Simulation summary

[optPBE-vdW] Ta6WC7 [P-1], neutral C vacancy (site 2 of 4), 42-atom cell: near-Fermi-level density of states (DOS, window half-width ≈ 0.4 eV) = 0.342 states/eV per atom
[PBEsol+DMFT] Ni₄Pt₂Co [No. 12]: calculated VBM–CBM gap = 0.0 eV
[HSE06] HfCs₂BrI₅ [No. 107]: calculated largest spacing between adjacent energy levels near the Fermi level = 3.002 eV, calculated energy separation between the highest filled and lowest empty states = 3.002 eV
[HSE12] L12 Pd₃Ti, Li replacing Ti (LiTi), on 1 of 8 sublattice sites (remark: doubtful: the average over energy may be far from the value at the Fermi level itself, and can even change the other way): near-Fermi-level density of states (DOS, window half-width ≈ 0.4 eV) = 0.134 states/eV per atom
[mBEEF] Al₄GaFe₇ [No. 164]: net spin moment = 1.2 Bohr magnetons per atom
[PBEsol] Ag₃Fr₃Sb₂ [No. 166]: bulk elastic modulus = 18 GPa
[MACE-MPA-0 (machine-learned potential)] LaC₈ [No. 191]: formation energy = -0.2 eV per atom
[r2SCAN] Cu₃NiPt₂ [No. 12], (100) face, slab thickness = 11.7 Å: surface formation energy = 2.1 J/m²
[WC] Cu₄NiCo₇ [No. 156], Pd replacing Co (PdCo) (site 4 of 7), 14.3% Pd doping: near-Fermi-level density of states (DOS, window half-width ≈ 0.4 eV) = 0.805 states/eV per atom, spin polarisation near the Fermi level = -44.97 %, total spin moment m_s of the cell = 10.32 μ_B, largest local spin magnetic moment μ_spin = 1.761 μ_B
[r2SCAN+D3(BJ)] TiZr₃Se₁₂ [No. 8]: V/N = 23 A^3/atom
[TM] K₂Rb₃CsAs₂ [No. 156], Ge replacing As (GeAs) (next to 1 Cs, 3 K and 7 Rb), on 1 of 8 sublattice sites: calculated energy separation between the highest filled and lowest empty states = 0.000 eV
[HSE06] CdMgS₂ [No. 59], (010) face, slab thickness = 10.6 Å: calculated smallest direct gap = 2.493 eV